With r2SCAN on r2SCAN+rVV10 geometries, we obtain for a surface Zn atom (bonded to H and 2 O; 0.3 Å above the adsorbate-free surface's top heavy atom) beside reacted SiH4 (split into SiH3 (on O) and H (on Zn)) on bare (10-10) facet of hexagonal wurtzite ZnO (coverage 0.75 per nm²) (remark: other products may be lower) a Bader atomic charge q(Zn) in the electronic ground state of 1.03 e and a QTAIM charge of Zn in the presence of the core hole, including the hole's charge of 1.63 e.